First-principles data

When Rb3NaCuI5 [Imm2, orthorhombic] is calculated with LDA+U (remark: doubtful: it includes the strain energy of another functional's geometry), the ΔE_mix vs. Immm Rb3Na2I5 and Immm Rb3Cu2I5 is 21.36 meV/atom.

We ran HSE06 hybrid DFT on HfGe3O8 [P2/m, monoclinic] and found that its calculated lowest direct band-gap energy E_dir is 3.441 eV.

We ran r2SCAN+rVV10 on Rb2CrF5 [P4/mmm, tetragonal] ((001) in-plane biaxial strain of +4.5%) and found that its largest local magnetic moment (spin contribution) is 2.533 Bohr magnetons.

We ran r2SCAN meta-GGA on K2MnH5 [P4/mmm, tetragonal] (remark: not the ground state; doubtful: it relaxed to a cell whose proportions differ from the given one's by over 8%) and found that its largest local magnetic moment (spin contribution) is 3.586 Bohr magnetons.

We ran r2SCAN+rVV10 on Na2CdO2 [I4/mmm, tetragonal] and found that its atomic volume is 14.9 Å³ per atom.

When BaCaAg2As2 [P-3m1, trigonal] ((11-20) in-plane biaxial strain of +1%) is calculated with BEEF-vdW, the elastic strain energy is 1.213 meV/atom and the average in-plane normal stress (+ tensile, − compressive) is 0.780 GPa.

When MgZr2Si [P4/mmm, tetragonal] is calculated with SG4, the density of states within about 0.2 eV of the Fermi energy is 0.867 states/eV per atom and the average Fermi velocity is 3.669 10⁵ m/s.

We ran GGA-PBEsol on Fr3HBrCl [C2/m] and found that its formation enthalpy is -1.27 eV/atom.

When LaPdBi2 [P4/nmm] is calculated with rev-vdW-DF2, the atomic volume is 27.1 Å³ per atom.

When MgYPdCu [F-43m, cubic] is calculated with GGA-PBEsol (remark: without LO-TO splitting), the highest-frequency Γ mode without LO–TO splitting is 236 cm⁻¹.

When La2NiTe [R-3m, rhombohedral] (in the La2PtTe lattice) is calculated with r2SCAN meta-GGA, the calculated energy gap is 0.00 eV.

We ran GGA-PBEsol on CsNaSn2Cl6 [R3] and found that its C44 is 5.69 GPa.

When BeZn4S4Te [R3m, rhombohedral] (uniaxial strain ∥ [11-20]: -1.2%) is calculated with HSE06 hybrid DFT, the calculated energy gap is 1.06 eV.

When Zr2GaC [R3m, rhombohedral] is calculated with DFT-LDA, the density of states within about 0.2 eV of the Fermi energy is 0.392 states/eV per atom and the average Fermi velocity is 4.441 10⁵ m/s.

When Ir2Au5 [C2/m] is calculated with GGA-PBEsol (remark: without LO-TO splitting), the highest-frequency Γ mode without LO–TO splitting is 167 cm⁻¹.

When Sr2LaRu3O9 [P-3m1, trigonal] is calculated with LDA+U, the density of states within about 0.4 eV of the Fermi energy is 0.710 states/eV per atom, the spin polarization around the Fermi energy is -8.52 % and the largest local magnetic moment (spin contribution) is 0.758 Bohr magnetons.

We ran vdW-DF-C09 on BaMn2Sb2 [I4/mmm, tetragonal] (uniaxial strain ∥ [100]: +3%) (remark: not the ground state) and found that its net magnetic moment μ is 1.44 μB per atom.

We ran HSE06 hybrid DFT on Al7P3As2Sb2 [R3m, rhombohedral] (in the Ga7P3As2Sb2 lattice) and found that its calculated lowest direct band-gap energy E_dir is 1.291 eV.

We ran r2SCAN+rVV10 on Ti5Co [P4/mmm, tetragonal] and found that its spin polarization around the Fermi energy is 0.86 % and its largest local magnetic moment (spin contribution) is 1.190 Bohr magnetons.

When CaZnSn [P63mc, hexagonal] (at 1.5 gigapascals) is calculated with DFT-LDA (remark: without LO-TO splitting), the highest-frequency Γ mode without LO–TO splitting is 241 cm⁻¹.

When InSi5 [P4/mmm, tetragonal] is calculated with PET-OMAD-S (machine-learned potential), the minimum optical phonon frequency ω_min at the Γ point (imaginary modes negative) is 52.06 cm⁻¹.

We ran GGA-PBEsol on Na4AuI2Cl [P2/m, monoclinic] and found that its atomic volume is 28.4 Å³ per atom.

We ran HSE06 hybrid DFT on LiAuO2 [C2/m, monoclinic] and found that its atomic volume is 11.4 Å³ per atom.

When HfIr [Cmmm, orthorhombic] is calculated with PET-OMat-S (machine-learned potential), the atomic volume is 17.6 Å³ per atom.

When Ca3STe2 [I4/mmm, tetragonal] (in the Sr3STe2 lattice) is calculated with PBEsol+D3, the calculated energy gap is 1.98 eV.

When GaAl3As3Sb [Pmm2, orthorhombic] is calculated with r2SCAN meta-GGA, the conduction-band effective mass is 0.17 m_0.

When CsRbK2Cl4 [P2/m, monoclinic] is calculated with r2SCAN meta-GGA, the conduction-band effective mass is 0.44 m_0.

We ran PET-OMAD-S (machine-learned potential) on hexagonal diamond Si [P63/mmc] (-1% biaxial strain in the (11-20) plane) and found that its elastic strain energy is 2.129 meV/atom and its average in-plane normal stress (+ tensile, − compressive) is -1.732 GPa.

We ran GGA-PBEsol on Mn2CSb [P63/mmc, hexagonal] and found that its minimum optical phonon frequency ω_min at the Γ point (imaginary modes negative) is 26.07 cm⁻¹.

When K3Bi3TeS2Se3 [Cm, monoclinic] is calculated with DFT-LDA (remark: doubtful), the direction-averaged hole mass mh (harmonic mean) is 0.966 m_0.

When W2Ti2S7Se [P3m1, trigonal] ((0001) in-plane biaxial strain of -1.5%) is calculated with HSEsol, the density of states within about 0.4 eV of the Fermi energy is 0.137 states/eV per atom.

When Hf3Zn2In [P4/mmm, tetragonal] (+1% strain along [001], no Poisson relaxation) is calculated with rSCAN, the density of states within about 0.2 eV of the Fermi energy is 0.724 states/eV per atom.